Relaxed structures from a DFT study of an O vacancy near the interface of SiO2 on the polar faces of Al0.25Ga0.75N

They can include metastable forms and reference structures, such as a clean host or a free molecule. Learned potentials proposed many of the starting structures, and made any amorphous part.

A periodic cell (Al40Ga118H12N150O145Si66), relaxed in HSE06:
531
Lattice="11.0371 11.4701 0 -11.9201 11.4701 0 0.8757 -0.6175 24.9292" pbc="T T T"
N -2.981 7.179 0.488
N -9.175 8.837 0.461
N 2.307 8.841 0.46
N -3.424 18.654 0.503
N -6.852 11.063 0.603
N 4.625 11.064 0.602
N -2.072 4.162 0.69
N 3.299 5.717 0.731
N 0.168 6.448 0.715
N -6.055 7.932 0.699
N 5.426 7.933 0.703
N -2.517 15.628 0.696
N 2.854 17.184 0.731
N -0.28 17.914 0.718
N -5.678 16.363 0.757
N 5.799 16.363 0.752
N -1.104 1.141 0.943
N 1.038 3.395 0.861
N -0.72 9.564 0.856
N -3.693 10.327 0.865
N 7.782 10.324 0.861
N -10.033 11.887 0.879
N 1.443 11.885 0.879
N -1.547 12.605 0.943
N -4.695 13.375 0.884
N 6.784 13.377 0.88
N 0.593 14.862 0.862
N -1.162 21.035 0.855
N -7.784 14.163 0.964
N 3.693 14.163 0.964
Ga -1.182 7.713 1.237
Ga -7.383 9.299 1.225
Ga 4.098 9.3 1.228
Ga -1.624 19.183 1.242
Ga -0.32 4.701 1.345
Ga -3.448 5.41 1.252
Ga 1.927 7.034 1.276
Ga -4.256 8.513 1.309
Ga 7.221 8.514 1.319
Al -10.423 10.066 1.287
Al 1.057 10.065 1.289
Ga -8.171 12.317 1.325
Ga 3.305 12.317 1.325
Ga -0.765 16.168 1.348
Ga -3.89 16.879 1.258
Ga 1.48 18.5 1.275
Ga -2.466 2.399 1.413
Ga 2.792 3.974 1.434
Al 5.023 6.173 1.386
Al -1.988 10.856 1.446
Al 9.489 10.858 1.439
Ga -5.127 11.556 1.365
Ga 6.351 11.557 1.362
Ga -2.907 13.864 1.416
Ga 2.347 15.441 1.435
Al 4.578 17.642 1.382
Al 0.597 1.656 1.467
Al 0.153 13.124 1.468
Ga -6.01 14.641 1.511
Ga 5.468 14.642 1.507
N -3.443 5.45 3.242
N -1.203 7.719 3.216
N -7.371 9.226 3.226
N 4.108 9.227 3.228
N 1.105 9.981 3.207
N -3.885 16.92 3.248
N -1.646 19.189 3.218
N 0.662 21.452 3.205
N 0.629 1.644 3.329
N -0.308 4.691 3.289
N 5.007 6.218 3.286
N 1.975 7.012 3.263
N -4.318 8.482 3.258
N 7.16 8.484 3.265
N -2.032 10.793 3.318
N 9.444 10.795 3.312
N -5.147 11.558 3.314
N 6.332 11.559 3.31
N -8.192 12.324 3.296
N 3.286 12.324 3.296
N 0.186 13.113 3.33
N -0.751 16.159 3.292
N 4.564 17.687 3.282
N 1.53 18.48 3.261
N 2.81 3.998 3.367
N -2.946 13.875 3.358
N 8.531 13.878 3.354
N -6.011 14.676 3.422
N 5.467 14.676 3.418
N 2.366 15.466 3.368
Ga 1.032 3.439 3.948
Ga -2.087 4.211 3.925
Al 3.264 5.748 3.914
Ga 0.166 6.482 3.876
Ga -2.965 7.221 3.893
Al -6.054 7.986 3.864
Al 5.424 7.987 3.871
Al 2.386 8.757 3.887
Ga -0.694 9.499 3.863
Ga -3.817 10.271 3.915
Ga 7.66 10.274 3.917
Ga -6.906 11.018 3.923
Ga 4.574 11.019 3.924
Ga -9.969 11.796 3.878
Ga 1.51 11.796 3.881
Ga -1.596 12.593 3.932
Ga 9.881 12.593 3.925
Ga 0.588 14.906 3.95
Ga -2.529 15.68 3.929
Al -5.6 16.446 3.927
Al 5.879 16.445 3.921
Al 2.82 17.217 3.911
Ga -0.278 17.95 3.878
Ga -3.407 18.691 3.898
Al 1.942 20.225 3.882
Ga -1.14 20.969 3.858
Ga -4.71 13.344 3.973
Ga 6.768 13.343 3.971
Ga -7.798 14.125 3.952
Ga 3.68 14.124 3.95
N 3.234 5.75 5.817
N -2.956 7.242 5.845
N -6.063 8.02 5.775
N 5.413 8.022 5.782
N 2.404 8.734 5.814
N -0.703 9.508 5.81
N -9.983 11.805 5.826
N 1.496 11.805 5.826
N -5.596 16.44 5.822
N 5.884 16.439 5.816
N 2.791 17.22 5.814
N -3.4 18.713 5.85
N 1.961 20.2 5.807
N -1.151 20.976 5.805
N 0.998 3.442 5.878
N -2.037 4.212 5.871
N 0.187 6.448 5.85
N -3.856 10.303 5.871
N 7.621 10.306 5.873
N -6.884 11.003 5.889
N 4.597 11.004 5.888
N -1.603 12.579 5.866
N 9.873 12.578 5.859
N -4.73 13.307 5.907
N 6.747 13.306 5.904
N -7.807 14.114 5.891
N 3.671 14.115 5.889
N 0.551 14.91 5.88
N -2.481 15.682 5.874
N -0.258 17.916 5.851
Al -0.295 4.693 6.449
Al 1.93 6.977 6.422
Al -7.338 9.244 6.44
Ga -2.049 10.776 6.441
Ga 9.429 10.775 6.441
Al 1.483 18.443 6.419
Ga 0.609 21.49 6.438
Ga 0.61 1.621 6.458
Ga 2.783 3.954 6.461
Ga -3.4 5.46 6.512
Ga 5.01 6.244 6.505
Ga -1.176 7.739 6.453
Ga -4.305 8.502 6.491
Ga 7.172 8.504 6.495
Al 4.142 9.249 6.452
Ga 1.056 10.026 6.453
Al -5.154 11.552 6.476
Al 6.322 11.554 6.483
Ga -8.223 12.308 6.479
Ga 3.256 12.306 6.479
Ga 0.174 13.088 6.469
Ga -2.939 13.865 6.457
Ga 8.537 13.864 6.451
Ga -6.025 14.654 6.491
Ga 5.453 14.654 6.487
Ga 2.337 15.423 6.455
Al -0.74 16.161 6.455
Ga -3.841 16.93 6.518
Ga 4.569 17.712 6.497
Ga -1.619 19.208 6.456
N -0.294 4.659 8.332
N 1.933 6.951 8.325
N -0.743 16.127 8.34
N 1.482 18.417 8.322
N 0.637 1.573 8.398
N 2.815 3.907 8.399
N -1.205 7.762 8.398
N -7.305 9.214 8.352
N 4.176 9.224 8.366
N 1.065 10.084 8.419
N -2.044 10.759 8.377
N 9.434 10.757 8.377
N -5.16 11.568 8.37
N 6.316 11.573 8.378
N -8.255 12.345 8.446
N 3.228 12.347 8.434
N 0.205 13.04 8.412
N 8.53 13.849 8.368
N -2.945 13.85 8.374
N -6.059 14.691 8.444
N 5.419 14.692 8.441
N 2.364 15.378 8.39
N -1.647 19.229 8.402
N 0.613 21.541 8.397
N -3.445 5.435 8.463
N 5.058 6.239 8.498
N -4.348 8.472 8.456
N 7.129 8.476 8.458
N -3.886 16.908 8.468
N 4.617 17.705 8.49
Ga 0.118 6.456 8.926
Ga 2.381 8.751 8.914
Al 3.672 14.138 8.938
Ga -0.332 17.92 8.938
Ga 1.934 20.217 8.898
Ga 1.032 3.38 9.028
Ga -2.064 4.158 9.008
Ga 3.277 5.674 9.038
Ga -3.823 10.273 8.993
Ga 7.654 10.276 8.996
Ga -6.91 11.016 8.994
Ga 4.56 11.033 9.022
Al -9.995 11.815 8.998
Al 1.51 11.831 9.037
Ga -1.614 12.563 8.961
Ga 9.857 12.563 8.959
Ga -4.716 13.371 9.017
Ga 6.762 13.375 9.019
Al -7.798 14.143 8.955
Ga 0.585 14.851 9.036
Ga -2.51 15.629 9.023
Ga 2.833 17.142 9.022
Ga -2.967 7.23 9.096
Al -6.058 7.994 9.141
Ga -0.707 9.528 9.062
Al -5.599 16.415 9.137
Al 5.879 16.413 9.133
Ga -3.412 18.706 9.099
Ga -1.152 20.994 9.068
Al 5.421 7.999 9.152
N 0.154 6.479 10.844
N -7.82 14.161 10.812
N 3.641 14.183 10.776
N 1.91 20.14 10.831
N -2.043 4.095 10.918
N 2.355 8.673 10.852
N -3.796 10.281 10.91
N 7.688 10.286 10.912
N -9.981 11.816 10.936
N -1.625 12.572 10.861
N 9.845 12.576 10.859
N -2.497 15.568 10.938
N -0.294 17.94 10.866
N 0.996 3.291 10.971
N 3.201 5.699 11.027
N -2.947 7.23 11.036
N -6.956 10.996 10.993
N 4.529 11.013 11.011
N 1.543 11.845 10.99
N -4.667 13.368 10.953
N 6.81 13.382 10.967
N 0.541 14.765 10.982
N 2.758 17.178 11.004
N -3.392 18.715 11.035
N -6.143 8.065 11.131
N 5.34 8.068 11.143
N -0.662 9.568 11.059
N -5.602 16.397 11.085
N 5.875 16.392 11.095
N -1.106 21.032 11.067
Al 1.873 6.935 11.175
Al 1.429 18.406 11.155
Ga -8.193 12.399 11.307
Al 0.533 1.525 11.524
Ga -0.277 4.662 11.502
Ga 1.164 10.036 11.536
Ga -2.057 10.819 11.522
Ga 9.427 10.823 11.534
Ga -5.136 11.581 11.516
Ga 6.35 11.579 11.511
Ga 3.352 12.454 11.478
Al 0.096 12.993 11.548
Al -2.907 13.82 11.531
Al 8.58 13.832 11.542
Ga -0.731 16.128 11.534
Al -7.549 9.311 11.639
Ga 5.375 14.544 11.581
Ga -6.072 14.556 11.621
Ga 2.3 15.349 11.642
Ga 0.718 21.487 11.559
Ga 2.748 3.864 11.674
Ga -3.312 5.395 11.661
Ga -1.149 7.726 11.722
Ga -4.266 8.529 11.67
Ga 7.213 8.54 11.683
Al 3.94 9.322 11.661
Ga -3.766 16.882 11.659
Ga -1.601 19.194 11.735
Ga 4.979 6.201 11.8
Ga 4.526 17.673 11.786
O 4.629 13.484 13.045
O 0.251 0.923 13.138
O -8.839 9.713 13.082
O 2.733 9.705 13.113
H 2.785 3.722 13.196
O -0.063 5.165 13.226
H -0.934 7.849 13.239
O -0.228 12.384 13.157
O -2.625 13.571 13.219
O 8.904 13.608 13.229
O -6.614 13.685 13.161
H 2.346 15.25 13.167
O -5.014 11.351 13.278
O 6.512 11.431 13.281
O -0.56 16.587 13.276
H -1.384 19.308 13.255
O -2.749 5.234 13.368
O -3.958 8.884 13.438
O 7.517 8.941 13.446
O -3.238 16.844 13.381
O 5.013 5.997 13.621
O 4.516 17.504 13.611
O -2.423 11.017 13.727
O 9.096 11.046 13.707
Si -1.645 12.524 13.932
Si 9.883 12.55 13.931
Si -4.005 10.372 14.03
Si 7.507 10.434 14.027
Si -1.355 5.237 14.171
Si -1.864 16.729 14.198
O 2.842 19.178 14.624
O 3.403 7.718 14.661
Si -8.494 9.282 14.664
Si 3.07 9.282 14.693
Si 4.751 13.779 14.653
Si -6.525 13.838 14.764
O 5.925 14.924 14.777
O -7.131 10.092 14.87
O 4.415 10.113 14.934
Si 4.197 6.335 14.969
Si 3.686 17.826 14.951
O -5.243 14.813 15.055
O -1.226 4.003 15.197
O 2.992 5.266 15.218
O -1.36 6.55 15.152
O 3.265 14.203 15.15
O -1.874 15.43 15.172
O 2.529 16.711 15.233
O -1.757 17.994 15.239
O -7.997 14.311 15.268
O -0.796 1.457 15.458
O -4.597 10.42 15.547
O -1.313 12.924 15.461
O 6.952 10.527 15.554
O -6.257 12.483 15.598
O 5.184 12.538 15.579
O 1.246 3.184 15.66
O 0.658 14.745 15.681
Si 2.75 3.789 15.836
O -9.598 9.539 15.814
O 1.941 9.525 15.825
Si -6.13 10.907 15.841
Si 2.208 15.234 15.814
O -3.709 5.611 15.877
Si 5.41 10.97 15.868
Si -0.331 2.942 15.982
Si -0.91 14.429 15.973
O -4.084 17.093 16.014
Si 6.699 15.567 16.058
O 5.108 6.49 16.336
O -6.433 6.564 16.309
Si -2.511 6.692 16.257
Si -4.549 15.527 16.338
Si -2.893 18.171 16.361
O -2.796 8.297 16.466
O 8.703 8.299 16.536
O -0.494 9.651 16.633
O 7.74 14.512 16.699
O -0.969 21.173 16.681
Si 1.023 9.384 17.168
O 5.519 15.746 17.157
Si 0.552 20.873 17.177
Si -1.965 9.429 17.294
O -6.653 10.539 17.321
O -5.843 15.726 17.335
O 2.925 3.908 17.413
Si 9.506 9.433 17.38
O 4.962 10.607 17.368
O 2.491 15.272 17.382
O -0.805 3.057 17.541
O -2.799 10.807 17.505
O -1.43 14.556 17.51
Si 5.153 17.242 17.65
Si 5.65 5.768 17.716
O -2.006 6.227 17.722
O 8.63 10.771 17.651
O -2.395 17.734 17.84
O 1.115 7.932 17.926
Si -3.023 14.605 17.935
O 0.644 19.414 17.926
Si -2.364 2.993 18.036
O -9.989 10.536 18.244
O 1.487 10.527 18.242
O -4.558 6.298 18.471
O 6.944 6.376 18.542
O -3.361 13.155 18.568
O 4.414 5.688 18.749
Si 2.686 16.09 18.738
O 3.94 17.119 18.698
Si 3.157 4.663 18.793
O -1.625 8.984 18.815
Si -3.455 11.57 18.8
Si -3.042 5.806 18.892
Si -6.533 10.963 18.877
Si 4.986 11.034 18.925
O 8.472 13.098 18.854
O -2.014 20.428 18.879
O -2.859 4.196 19.018
Si 8.07 11.552 18.978
O 1.384 17.016 18.991
Si -3.476 17.33 18.986
O 1.857 5.576 19.117
O -4.973 11.2 19.097
O -7.33 12.361 19.125
O 4.079 12.368 19.126
O -3.341 15.712 19.112
O 6.501 11.445 19.212
Si 1.398 7.113 19.324
Si 0.939 18.541 19.288
O 3.477 3.438 19.785
O -7.037 9.709 19.787
O 4.521 9.735 19.8
Si -10.187 11.115 19.758
Si 1.308 11.107 19.759
O 2.987 14.914 19.791
O 2.182 1.185 19.935
O 1.679 12.672 19.929
O 2.616 7.882 20.044
O 2.161 19.279 20.036
Si -1.526 9.926 20.137
O -2.695 11.027 20.127
Si -8.257 13.332 20.058
Si 3.166 13.337 20.069
Si 9.999 9.892 20.206
O -0.196 10.816 20.218
O 11.234 10.922 20.173
O -2.577 6.519 20.257
O 0.082 7.014 20.288
O 8.711 10.844 20.29
O -0.342 18.374 20.285
O -3.019 18.041 20.355
Si -8.208 9.102 20.729
Si 3.33 9.149 20.739
O -9.321 10.27 20.824
O 2.254 10.349 20.823
Si -1.336 7.206 21.037
Si -1.71 18.646 21.091
O -1.579 8.795 21.279
O -1.815 20.243 21.349
O -7.542 13.374 21.5
O 3.902 13.372 21.503
O -6.108 11.224 22.103
O 5.355 11.228 22.107
O -7.834 8.662 22.252
O 3.673 8.685 22.264
O -1.398 6.523 22.538
Si -6.657 12.635 22.603
Si 4.804 12.642 22.601
O -1.79 17.967 22.595
O 5.369 4.208 23.238
O -5.338 8.642 23.181
O 6.163 8.644 23.188
O 4.92 15.682 23.234
O -0.011 4.326 23.291
O 1.589 7.318 23.253
O -0.437 15.756 23.299
O 1.128 18.785 23.265
O -1.249 1.94 23.382
O -2.694 4.116 23.394
O 2.771 4.705 23.358
O -4.081 6.263 23.405
O -5.475 13.418 23.393
O -1.707 13.392 23.396
O 5.993 13.424 23.381
O -3.131 15.579 23.397
O 2.321 16.177 23.358
O -4.506 17.736 23.414
O 1.559 0.878 23.523
Ga -5.449 10.379 23.542
Ga 6.025 10.382 23.541
O 1.112 12.347 23.524
O 4.69 6.619 23.559
O -2.766 8.341 23.6
O 8.738 8.344 23.581
Si 2.724 8.388 23.564
O -3.707 10.915 23.593
O 7.768 10.918 23.595
O 4.236 18.09 23.563
Si 2.271 19.85 23.567
Ga 1.214 5.583 23.688
Si -2.526 6.757 23.678
O -9.456 9.864 23.696
O 2.02 9.866 23.691
O -1.134 10.345 23.652
O 10.341 10.362 23.66
O -7.782 12.127 23.736
O 3.689 12.134 23.743
Ga -4.891 15.193 23.735
Ga 6.581 15.197 23.73
Ga 0.758 17.044 23.691
Si -2.953 18.23 23.694
Si -1.261 3.481 23.802
Si -1.704 14.936 23.808
Ga -0.188 0.606 23.892
Si 4.219 5.084 23.859
Si -5.327 7.241 23.853
Si 6.163 7.241 23.856
Ga -0.633 12.062 23.892
Si 3.769 16.553 23.858
Si -2.609 9.863 24.026
Si 8.868 9.865 24.024
Si -9.189 11.417 24.049
Si 2.285 11.417 24.05
H 1.945 2.755 24.767
H 0.101 9.05 24.767
H -3.86 12.726 24.79
H 7.62 12.726 24.786
H 1.496 14.225 24.768
H -0.34 20.514 24.765
H -6.811 13.581 24.881
H 4.663 13.58 24.88
